First-principles data

Crystal	Symmetry	Case	Method	Remark	Result
intermetallic NbW2	I4/mmm, no. 139	(100) facet, 8.0 Å film	DFT (PBEsol)	-	N(E) within ~0.2 eV of E_F 1.004 states/eV per atom
B27 titanium monosilicide	-	(100) facet, 13.1 Å film	DFT (PBEsol)	-	N(E) within ~0.2 eV of E_F 0.551 states/eV per atom
HfWO4	P4/mmm	(101) surface, 8.7 Å film	DFT (PBE)	-	N(E) within ~0.2 eV of E_F 0.585 states/eV per atom
3R-niobium diselenide	-	nanosheet, 1 layer	PBE+D3(BJ)	-	N(E) within ~0.2 eV of E_F 0.885 states/eV per atom
1T-niobium disulfide	-	nanosheet, 5 layers	DFT (PBEsol)	-	N(E) within ~0.2 eV of E_F 0.565 states/eV per atom
tungsten molybdenum silicide (WMo2Si6)	Immm, no. 71	(001) facet, 9.6 Å film	RPBE	-	N(E) within ~0.2 eV of E_F 0.497 states/eV per atom
tin copper oxide (SnCuO2)	P4mm, no. 99	-	DFT (LDA)	-	N(E) within ~0.2 eV of E_F 0.484 states/eV per atom; mean Fermi speed 3.074 10⁵ m/s
SnGeSb2	I-42d	(110) surface, 5.7 Å film	DFT (LDA)	doubtful	N(E) within ~0.2 eV of E_F 0.248 states/eV per atom
titanium nickel germanide (TiNiGe2)	Pmn21, no. 31	-	r²SCAN+rVV10	-	N(E) within ~0.2 eV of E_F 0.435 states/eV per atom
intermetallic MoAl12	Im-3, no. 204	(001) facet, 3.8 Å film	DFT (PBE)	-	N(E) within ~0.2 eV of E_F 0.599 states/eV per atom
AuCu4Al5	Cm	(010) surface, 8.2 Å film	BLYP	doubtful	N(E) within ~0.2 eV of E_F 0.383 states/eV per atom
niobium (Nb)	-	(110)-oriented film, about 9 Å thick	DFT (PBEsol)	-	N(E) within ~0.2 eV of E_F 1.347 states/eV per atom
germanium arsenide (GeAs)	I4mm, no. 107	(100) facet, 13.1 Å film	WC	-	N(E) within ~0.2 eV of E_F 0.455 states/eV per atom
AuAg	-	(11-20) film, about 7 Å thick	rSCAN	doubtful	N(E) within ~0.2 eV of E_F 0.317 states/eV per atom
RhCo2	Immm	-	DFT (LDA)	-	N(E) within ~0.2 eV of E_F 1.846 states/eV per atom; mean Fermi speed 2.519 10⁵ m/s; spin polarisation near the Fermi level 0.13 %; largest local magnetic moment (spin contribution) 1.422 μ_B
ruthenium cobalt silicide (RuCoSi2)	-	(001)-oriented film, about 9 Å thick	DFT (PBEsol)	-	N(E) within ~0.2 eV of E_F 0.475 states/eV per atom